Crystal & System & Functional & Remark & Work function Φ [eV] \\
\hline
molybdenum(IV) telluride (MoTe2) & sheet, in-plane uniaxial ε = +1%, ⊥ shortest lattice translation & DFT-LDA & - & 4.82 \\
Ga2Se2Te & sheet & DFT (PBE) & doubtful & 5.30 \\
TiSnSe4 & sheet & DFT (PBEsol) & - & 5.77 \\
WMoO6 & sheet, -1.5% biaxial strain in its plane & DFT (PBE) & doubtful & 7.87 \\
NbWTe4 & sheet & revPBE & - & 4.77 \\
NbS2 & sheet & DFT (r2SCAN) & - & 5.46 \\
TiZrPTe2 & sheet, in-plane uniaxial ε = +1.2%, ⊥ shortest lattice translation & rSCAN & - & 5.17 \\
Mo2SeTe3 & sheet, biaxial strain ε∥ = +0.75% & optB86b-vdW & doubtful & 4.62 \\
NiO & sheet, +1.6% uniaxial strain in its plane, at right angles to a shortest lattice vector & hybrid DFT (HSE06) & doubtful: this k-mesh is coarse for a metal & 4.96 \\
vanadium(IV) sulfide (VS2) & sheet & DFT-LDA & doubtful & 6.26 \\
Ti2S3Se & sheet & DFT-LDA & - & 5.83 \\
tantalum disulphide (TaS2) & sheet, biaxial strain ε∥ = +1% & DFT (r2SCAN) & - & 6.09 \\